[r²SCAN+rVV10] SrCuMnSe3 (space group P2_1/m): electronic DOS in a window of about ±0.4 eV centered on the Fermi energy = 0.451 states/eV per atom, spin polarisation near the Fermi level = 75.41 %, largest local spin magnetic moment μ_spin = 4.160 μB
[GAM] CaAg5In (space group I-4m2), neutral In vacancy, 28-atom cell: electronic DOS in a window of about ±0.4 eV centered on the Fermi energy = 0.357 states/eV per atom
[OFR2] 1T-niobium(IV) telluride (space group P-3m1), Bi substituting for Te (BiTe), 25% Bi substitution: electronic DOS in a window of about ±0.4 eV centered on the Fermi energy = 0.672 states/eV per atom
[PBEsol] ZrPd9Au2 (space group P4/mmm), Ag substituting for Au (AgAu), sublattice concentration 1/4: electronic DOS in a window of about ±0.4 eV centered on the Fermi energy = 0.848 states/eV per atom